At the rev-vdW-DF2//r2SCAN+rVV10 level, the etch step (*N)2(*NH)SiF + HF(g) → (*N)2SiF2···*NH2 (HF adding across the Si-N back bond (to *NH); biaxially strained by -2%) on (0001)-oriented β-Si3N4 covered by NH2 and NH species at respective areal densities of 6.0 and 6.0 per nm² (1.44 nm² cell) (remark: r2SCAN+rVV10 missed its lab check on barriers; a lower path may exist) shows a barrier height ΔE‡ above the adsorbed pre-reaction complex of 1.18 eV, an ETS (relative to separated reactants) of 0.72 eV and a back-reaction barrier of 0.49 eV.
At the r2SCAN+rVV10 level, the etch step (*CH2)SiF2(CH3) + HF(g) → *CH3 + SiF3(CH3)(g) (HF breaking the last Si-C back bond) on α-cristobalite SiO2(101) surface with 4.9 single silanols/nm² (1.63 nm² cell) (remark: this method missed its lab check on barriers) shows a barrier height ΔE‡ above the adsorbed pre-reaction complex of 1.81 eV, an ETS (relative to separated reactants) of 1.18 eV and a reverse activation energy relative to the adsorbed products of 2.73 eV.
According to r2SCAN+rVV10, the etch step *AlF2 + *F → AlF3(g) (the Al is an adatom, and takes F from the terrace) on NiAl(110) with a terrace F coverage of 4.3 nm⁻² (0.92 nm² cell) (remark: not checked against measurements; the saddle may be that of another motion) has a forward activation energy of 0.05 eV, a reverse activation energy from the adsorbed products of 0.80 eV and an effective barrier including desorption, defined as the largest rise from any state to a later state of 2.19 eV.
At the rev-vdW-DF2//r2SCAN+rVV10 level, the reaction O-H* + Ta(NMe2)5 → O-Ta(NMe2)4* + HNMe2 (first ligand exchange) on hydroxylated monoclinic-phase HfO2 (-111), OH site density 2.3 per nm² terminal plus 2.3 per nm² bridging (1.31 nm² cell) (remark: r2SCAN+rVV10 missed its lab check on barriers; a barrierless path may exist) shows a ΔE‡ (from the adsorbed state) of 0.07 eV, a TS energy vs. separated reactants of -1.03 eV, a reverse activation energy from the adsorbed products of 0.58 eV and an energetic span of the reaction path, desorption included (largest rise from any state to a later one) of 0.74 eV.
At the ωB97M-V//r2SCAN+rVV10 level, the etch step (*Si)Ge(OH)3 → *Si(OH) + Ge(OH)2(g) (Ge(OH)2 leaving) on Si(111) terminated with one H per outermost Si atom (1.15 nm² cell) (remark: r2SCAN+rVV10 missed its lab check on barriers) shows a forward activation energy of 1.12 eV and a reverse activation energy from the adsorbed products of 1.20 eV.
At the rev-vdW-DF2//r2SCAN+rVV10 level, the reaction Ru(tmm)(CO)2* + H2 → RuH(CO)2(tmm·H)* (and then RuC6H8O2 leaves to the gas) on AlN(0001), with NH2 on three in four of the top Al atoms and NH3 on the rest, carrying the product of Ru(tmm)(CO)3 → Ru(tmm)(CO)2* + CO (1.00 nm² cell) (remark: not checked against measurements; the polar slab has an unscreened field; the precursor's own reaction is doubtful; the saddle may be that of another motion) shows a barrier height measured from the adsorbed state of 0.78 eV and an apparent activation energy relative to the separated reactants of 0.69 eV.
According to RPBE//r2SCAN+rVV10, the reaction OH* + aniline → NHPh* + H2O (surface group's replacement) on hydroxylated (-111) surface of monoclinic ZrO2, bearing 4.5 bridging OH groups per square nanometre (1.33 nm² cell) (remark: not checked against measurements; the barrier may be largely the molecule's release from another site; the product isn't quite the equation's) has a ΔE‡ (from the adsorbed state) of 0.44 eV, a TS energy vs. separated reactants of 0.30 eV, a reverse activation energy from the adsorbed products of 0.02 eV and an energetic span of the reaction path, desorption included (largest rise from any state to a later one) of 1.00 eV.
According to RPBE//r2SCAN+rVV10, the reaction C (second layer) + Si (top layer) → C (top layer) + Si (second layer) (direct exchange between the top two layers; the two bonded atoms swap places directly, with no adatom or vacancy to help) on Si(001)-(2×1):Cl at an in-plane strain of +1.5% (2.44 nm² cell) (remark: not checked against measurements) has an activation energy barrier (Ea) of 2.88 eV and a reverse barrier relative to an intermediate state of 1.68 eV.
At the r2SCAN+rVV10 level, the reaction F* + HfCl4 → Cl* + HfFCl3 on F/TiN(111) (1 ML, adsorbed at the next-layer N sites) (0.93 nm² cell) (remark: this method missed its lab check on barriers) shows a barrier height measured from the adsorbed state of 0.89 eV and an apparent activation energy relative to the separated reactants of 0.45 eV.
At the rev-vdW-DF2//r2SCAN+rVV10 level, the reaction NMe3 → C3H8N* + H* (by C-H scission; NMe3 = trimethylamine) on bare W(110) surface (1.13 nm² cell) (remark: r2SCAN+rVV10 missed its lab check on barriers) shows a barrier height measured from the adsorbed state of 0.57 eV and an apparent activation energy relative to the separated reactants of -0.66 eV.
At the ωB97M-V//r2SCAN+rVV10 level, the reaction HfCl4 → HfCl3* + Cl* (dissociative adsorption) on clean α-Al2O3(0001) surface (1.37 nm² cell) (remark: r2SCAN+rVV10 missed its lab check on barriers) shows a ΔE‡ (from the adsorbed state) of 0.38 eV, a TS energy vs. separated reactants of -4.10 eV and a reverse barrier height Eb,rev of 0.09 eV.
According to ωB97M-V//r2SCAN+rVV10, the reaction O-SiHCl2* + H2O → O-SiHCl(OH)* + HCl (co-reactant's ligand exchange; following O-H* + SiHCl3 → O-SiHCl2* + HCl; the grafted Si is bonded to one O of the surface) on amorphous InGaZnO4 with 6.9 OH per nm² (1.16 nm² cell) (remark: r2SCAN+rVV10 missed its lab check on barriers; a higher saddle may lie on the way; a lower path may exist; one patch of a glass that a learned potential made; the saddle covers only part of the step) has a ΔE‡ (from the adsorbed state) of 1.06 eV, a TS energy vs. separated reactants of 0.35 eV and a reverse activation energy from the adsorbed products of 0.54 eV.
According to rev-vdW-DF2 on r2SCAN+rVV10 geometries, the reaction P=O + NH3 → P(NH2)-OH of one molecule with one P=O bond in P-doped amorphous SiO2 (PSG) with eight Si atoms for every P atom (simulation cell Si32P4O74) (at one 1.45 Å bond picked for a low transition state and for a low product, with the attacked P bonded to 4 O, and the double bond's O to 1 P) (remark: barely checked against measurements; the glass is a bond-switching model; other bonds change too; probably about 0.2 eV too low, to judge by coupled cluster on molecules; includes the molecule's move from another atom, where it may react more easily) has an ETS − E(lowest state of the molecule beside the bond) of 1.92 eV.
At the RPBE//r2SCAN+rVV10 level, the etch step *IrCl2 + *Cl → IrCl3(g) (the Ir is an adatom, and takes Cl from the terrace) on Ir(111) with a terrace Cl coverage of 5.9 nm⁻² (1.02 nm² cell) (remark: not checked against measurements) shows a forward activation energy of 0.18 eV and a reverse activation energy from the adsorbed products of 0.55 eV.
According to rev-vdW-DF2//r2SCAN+rVV10, the reaction O-H* + MoO2Br2 → O-MoOBr2(OH)* on amorphous TiO2 with 4.1 OH per nm² (1.46 nm² cell) (remark: r2SCAN+rVV10 missed its lab check on barriers; a higher saddle may lie on the way; an unconfirmed saddle; one patch of a glass that a learned potential made) has a barrier height measured from the adsorbed state of 0.83 eV and an apparent activation energy relative to the separated reactants of -0.17 eV.
At the r2SCAN+rVV10 level, the etch step (*Si)2(*SiF)GeF + H(g) → (*Si)2GeHF + *SiF• (H• breaking the Ge-Si dimer bond, from the Ge side) on Si0.5Ge0.5(100)-(2×1), with one F on each dimer atom (at a site where one Ge atom starts bonded to F at 1.74, Si at 2.40, Si at 2.41, Si at 2.46 Å, 1.22 nm² cell) (remark: this method missed its lab check on barriers; no saddle was found; one random arrangement of the alloy; semilocal DFT tends to lower or remove radicals' barriers) shows an activation energy referenced to the starting configuration of the path of 0.00 eV.